Simulation summary

r²SCAN run on Lu2Sc6SbAs7 (space group Imm2), +2% uniaxial strain along [010], other dimensions held finished: energy relative to the unstrained structure = 4.369 meV atom⁻¹, uniaxial stress σ (positive in tension) = 3.325 GPa
SevenNet-l3i5 (machine-learned potential) run on cubic Al2Pd (space group Fm-3m), (110) in-plane biaxial strain of -1.5%, no out-of-plane cell relaxation finished: energy relative to the unstrained structure = 6.103 meV atom⁻¹, mean in-plane stress σ∥ (positive = tensile) = -3.901 GPa
PBEsol run on orthorhombic Ti4Sn3SrO12 (space group Amm2), -1.5% strain applied along the [010] axis finished: energy relative to the unstrained structure = 1.083 meV atom⁻¹, uniaxial stress σ (positive in tension) = -1.838 GPa
PET-OMat-S+D3(BJ) (machine-learned potential) run on monoclinic C8H6S2 (space group P2_1/c), +0.75% strain applied along the [001] axis finished: energy relative to the unstrained structure = 0.017 meV atom⁻¹, uniaxial stress σ (positive in tension) = 0.053 GPa
GFN1-xTB (tight binding) run on trigonal GaB5P6 (space group P3m1), (10-10) plane strained biaxially by -1.5% finished: energy relative to the unstrained structure = 6.358 meV atom⁻¹, mean in-plane stress σ∥ (positive = tensile) = -5.263 GPa
WC run on tetragonal NiCoP (space group P4/nmm), (100) plane strained biaxially by -1.5% finished: energy relative to the unstrained structure = 5.572 meV atom⁻¹, mean in-plane stress σ∥ (positive = tensile) = -5.608 GPa
MACE-MPA-0+D3(BJ) (machine-learned potential) run on Zr4N2O5 (space group I4cm), -1% biaxial strain in the (110) plane finished: energy relative to the unstrained structure = 2.682 meV atom⁻¹, mean in-plane stress σ∥ (positive = tensile) = -3.560 GPa
PET-OMat-S (machine-learned potential) run on orthorhombic Ge3SeTe2 (space group Pmmn), +1.2% strain applied along the [100] axis finished: energy relative to the unstrained structure = 0.554 meV atom⁻¹, uniaxial stress σ (positive in tension) = 0.568 GPa
GFN1-xTB (tight binding) run on trigonal Si3GeSn2 (space group P3m1), (0001) plane strained biaxially by -3% finished: energy relative to the unstrained structure = 14.82 meV atom⁻¹, mean in-plane stress σ∥ (positive = tensile) = -2.709 GPa
PBEsol run on β-tungsten silicide, -0.8% strain applied along the [1-100] axis finished: energy relative to the unstrained structure = 1.114 meV atom⁻¹, uniaxial stress σ (positive in tension) = -3.322 GPa
r2SCAN+D3(BJ) run on CuInBr4 (space group C2/m), +2.4% biaxial strain in the (100) plane, other dimensions held finished: energy relative to the unstrained structure = 6.780 meV atom⁻¹, mean in-plane stress σ∥ (positive = tensile) = 1.697 GPa
PET-OMAD-S (machine-learned potential) run on Y7Ir2Te2 (space group Imm2), +0.5% biaxial strain in the (010) plane finished: energy relative to the unstrained structure = 0.413 meV atom⁻¹, mean in-plane stress σ∥ (positive = tensile) = 0.500 GPa
r2SCAN+rVV10 run on hexagonal boron nitride, -1.2% strain applied along the [1-100] axis finished: energy relative to the unstrained structure = 3.685 meV atom⁻¹, uniaxial stress σ (positive in tension) = -10.82 GPa
r²SCAN run on ilmenite-type calcium metastannate, (0001) in-plane biaxial strain of -4.5%, no out-of-plane cell relaxation finished: energy relative to the unstrained structure = 73.45 meV atom⁻¹, mean in-plane stress σ∥ (positive = tensile) = -20.80 GPa
PET-OMat-S (machine-learned potential) run on monoclinic Cu4PtCo3 (space group P2/m), (001) plane strained biaxially by -1.6% finished: energy relative to the unstrained structure = 3.137 meV atom⁻¹, mean in-plane stress σ∥ (positive = tensile) = -2.728 GPa
PET-OMat-S+D3(BJ) (machine-learned potential) run on orthorhombic Ti2ZrBa3O9 (space group Amm2), (001) plane strained biaxially by -1% finished: energy relative to the unstrained structure = 2.853 meV atom⁻¹, mean in-plane stress σ∥ (positive = tensile) = -3.424 GPa
CHGNet 0.3.0 (machine-learned potential) run on monoclinic Cu5Sn2S7 (space group C2), (100) plane strained biaxially by +1.2% finished: energy relative to the unstrained structure = 0.609 meV atom⁻¹, mean in-plane stress σ∥ (positive = tensile) = 0.407 GPa
r²SCAN run on wurtzite InAs (space group P63mc), +1.6% biaxial strain in the (10-10) plane finished: energy relative to the unstrained structure = 4.698 meV atom⁻¹, mean in-plane stress σ∥ (positive = tensile) = 1.637 GPa
r²SCAN run on orthorhombic Ru2Ba2AsPF2 (space group Imma), shear strain of +3% between the [100] and [001] directions finished: energy relative to the unstrained structure = 2.158 meV atom⁻¹, stress in shear = 1.154 GPa
LDA run on trigonal InSbSSe2 (space group P3m1), -1% strain applied along the [11-20] axis finished: energy relative to the unstrained structure = 0.610 meV atom⁻¹, uniaxial stress σ (positive in tension) = -0.748 GPa, direction-averaged hole mass mh (harmonic mean) = 0.467 m₀
r²SCAN run on monoclinic ordered In0.8Al0.2N (space group Cm), (001) in-plane biaxial strain of -1.5%, no out-of-plane cell relaxation finished: energy relative to the unstrained structure = 7.603 meV atom⁻¹, mean in-plane stress σ∥ (positive = tensile) = -5.477 GPa
PET-OMAD-S (machine-learned potential) run on In5GaAs2Sb4 (space group Pm), -0.5% uniaxial strain along [010] finished: energy relative to the unstrained structure = 0.051 meV atom⁻¹, uniaxial stress σ (positive in tension) = -0.150 GPa
PBEsol run on In5GaN2As4 (space group Cm), -1% biaxial strain in the (010) plane finished: energy relative to the unstrained structure = 1.685 meV atom⁻¹, mean in-plane stress σ∥ (positive = tensile) = -1.095 GPa
PBEsol run on tetragonal SnPb4S3Se2 (space group I4/mmm), (110) plane strained biaxially by +3.6% finished: energy relative to the unstrained structure = 27.58 meV atom⁻¹, mean in-plane stress σ∥ (positive = tensile) = 4.180 GPa